Simulation summary

We ran r²SCAN+rVV10 on the reaction Si-O + HCl → Si-Cl + H-O of one molecule with one Si-O bond in amorphous SiO2 network (with the unreacted molecule near a typical 1.62 Å bond between the Si to be attacked (4 O neighbors) and the leaving O (2 Si neighbors, bond angle 140°)) (remark: a learned potential made the glass) and found that its Si–O distance for the scissile bond (attacked to departing atom) is 1.63 angstrom, its separation between the Si under attack and the incoming molecule's Cl is 4.14 angstrom, its distance between the Cl of the molecule and the transferred H is 1.29 angstrom and its distance of the transferred hydrogen atom from the leaving oxygen atom is 3.12 angstrom.
We ran r²SCAN+rVV10 on the reaction Si-O + H2O → Si-OH + H-O of one molecule with one Si-O bond in porous organosilicate glass (SiCOH) with a CH3:Si ratio of 2:3 (Si27C18O45H54 model) (pre-reaction complex at one representative 1.63 Å Si–O bond, attacked Si coordinated by 3 O and 1 C, leaving O by 2 Si, Si–O–Si angle 133°) (remark: the glass is a bond-switching model) and found that its Si–O distance for the scissile bond (attacked to departing atom) is 1.64 angstrom, its separation between the Si under attack and the incoming molecule's O is 3.67 angstrom, its distance between the O of the molecule and the transferred H is 0.97 angstrom and its distance of the transferred hydrogen atom from the leaving oxygen atom is 3.32 angstrom.